- (110) Rb<sub>2</sub>PdF<sub>3</sub>Br surface (Amm2, no. 38), 5.4 Å film: DFT (r2SCAN) (remark: doubtful: the cells may differ in a second way, such as a distortion that only some of them made, so their differences needn't come from the stated change) conduction band minimum below the vacuum level 3.38 eV
- TaWCr<sub>4</sub> (F-43m, no. 216): WC mean density of states in a window of roughly ±0.4 eV centred on E<sub>F</sub> 1.262 states/eV per atom
- YPdZnGe2 (I-4m2), Sb substituting for Ge, 1 in 10: DFT (r2SCAN) mean density of states in a window of roughly ±0.4 eV centred on E<sub>F</sub> 0.211 states/eV per atom
- L10 CoPt (P4/mmm, no. 123), nickel substituting for platinum, 1 in 16: DFT (PBEsol) a-axis lattice constant 2.647 Å, unit-cell edge length c 3.659 Å, average bond length at the dopant site (12 nearest neighbors) 2.582 Å, change in average atomic volume -1.098 %
- TaWMo3S10 (Cm): rVV10 theoretical band-gap energy 0.00 eV
- Sr<sub>4</sub>PbS<sub>5</sub> (I4/mmm, no. 139), antimony substituting for sulfur (next to 6 Sr), 1 in 25: hybrid DFT (HSE06) total spin magnetic moment of the cell 1 Bohr magnetons, largest local spin magnetic moment μ<sub>spin</sub> 0.530 Bohr magnetons
- δ-Pd<sub>2</sub>Al<sub>3</sub>, silicon substituting for palladium, 1 in 18: rMS-RPBEl (remark: doubtful: it includes the strain energy of another functional's geometry) substitutional energy 2.64 eV
- VB<sub>3</sub> (C2/m, no. 12): DFT (PBEsol) mean density of states in a window of roughly ±0.2 eV centred on E<sub>F</sub> 0.186 states/eV per atom, Voigt–Reuss–Hill shear modulus 248.7 GPa, Young's modulus E in the Hill approximation 575.2 GPa, Voigt-Reuss-Hill Poisson ratio ν<sub>VRH</sub> 0.157, polycrystalline longitudinal elastic wave velocity v<sub>l</sub> 11.59 km/s, polycrystalline shear wave velocity 7.393 km/s
- orthorhombic AgCNS (Pnnm, no. 58): DFT (r2SCAN) E<sub>f</sub> 0.17 eV/atom; vs observed: AgCNS (thiocyanate, C2/c): formation enthalpy 21 kcal/mol (298 K)
- germanium(IV) selenide (Fdd2, no. 43): r²SCAN0 theoretical band-gap energy 3.29 eV; vs observed: GeSe2 (amorphous): optical gap 2.2 eV (optical absorption)
- LaPo (Fm-3m): DFT (PBEsol) theoretical band-gap energy 0.00 eV
- LaYBi2 (R-3m), neutral Li interstitial, 28-atom cell, from the pure elements: N12 (remark: doubtful: it includes the strain energy of another functional's geometry) defect formation enthalpy ΔH<sub>f</sub> -0.12 eV
- BaPb<sub>2</sub>Sc<sub>4</sub>O<sub>9</sub> (R-3m, no. 166): hybrid DFT (HSE06) theoretical band-gap energy 3.38 eV
- CrSiTe3 (R-3), sheet, 1 layer: DFT-LDA largest local spin magnetic moment μ<sub>spin</sub> 2.854 Bohr magnetons
- ZrPtIn<sub>5</sub> (P4/mmm, no. 123), aluminum substituting for indium (11-fold site), 1 in 20: DFT (PBEsol) substitutional energy -0.29 eV
- (010) BeCdSe<sub>2</sub> surface (Pmc2<sub>1</sub>, no. 26), 20.9 Å film: HSE12s conduction band minimum below the vacuum level 3.30 eV
- Sr3Ag3Zn8 (C2/m), Al substituting for Zn (5-fold site), 1 in 16: DFT (PBEsol) substitutional energy -0.08 eV
- MnCo3Al4 (P4/mmm), neutral Mn-on-Co antisite (site 1 of 2), 32-atom cell, from the pure elements: DFT (r2SCAN) (remark: doubtful) defect formation enthalpy ΔH<sub>f</sub> 0.88 eV
- (010) AgSn<sub>5</sub> surface (Cmmm, no. 65), 7.3 Å film: DFT (PBEsol) (remark: doubtful) mean density of states in a window of roughly ±0.2 eV centred on E<sub>F</sub> 0.632 states/eV per atom
- Zr<sub>4</sub>Zn<sub>6</sub>Al<sub>3</sub>Sn<sub>3</sub> (Fmmm, no. 69): DFT (r2SCAN) (remark: doubtful) mixing energy relative to Zr<sub>2</sub>Zn<sub>3</sub>Al<sub>3</sub> and Zr<sub>2</sub>Zn<sub>3</sub>Sn<sub>3</sub> in the Pmmm structure -33.32 meV atom⁻¹
- Sc<sub>2</sub>Ni<sub>6</sub>Si (C2/m, no. 12): DFT (PBEsol) Debye temperature derived from elastic moduli 428.1 K
- platinum ditelluride (C2/m, no. 12): vdW-DF2 mean density of states in a window of roughly ±0.4 eV centred on E<sub>F</sub> 0.374 states/eV per atom
- HfZr<sub>2</sub>S<sub>6</sub> (P-31m, no. 162), sheet, 3 layers: r²SCAN+D3(BJ) E<sub>vac</sub> − E<sub>VBM</sub> 6.73 eV
- Y<sub>4</sub>Sb<sub>2</sub>PBi (P4/mmm, no. 123): DFT (r2SCAN) average volume per atom 28.7 Å3/atom